First-principles data

| formula | system | method | remark | isotropic ⁶³Cu hyperfine coupling a [MHz] |
|---|---|---|---|---|
| zincite (zinc monoxide) | substitutional Cu on the Zn site neighboring substitutional Li on the Zn site, charge -1, spin 1/2, about Cs symmetry, nucleus: Cu with 4 O at 1.86 to 2.02 Å, part of the defect and with the most spin | HSE06 | transition-metal guests' couplings missed their lab check; much of the isotropic part may be the PAW potential's error; the orbital term is left out, and may be large | -187 |